DFT results

Task: estimate the r²SCAN molecular dynamics result for the recoil ejection of Si from the surface of (100)-oriented Si slab with a 2×1 reconstruction and every dimer atom singly terminated by Br (one trajectory following a 17.93 eV push of Si directly away from the surface along its normal, 4 Si-Si bonds holding it, 3.31 Å beneath the uppermost atom, 1.18 nm² cell at 0 K).
Answer: gain in potential energy (at 4.92 fs) 1.54 eV, gain in potential energy (at 10.21 fs) 4.07 eV, gain in potential energy (at 14.98 fs) 5.14 eV, gain in potential energy (at 21.01 fs) 6.46 eV, gain in potential energy (at 27.65 fs) 8.95 eV and gain in potential energy (at 35.64 fs) 10.73 eV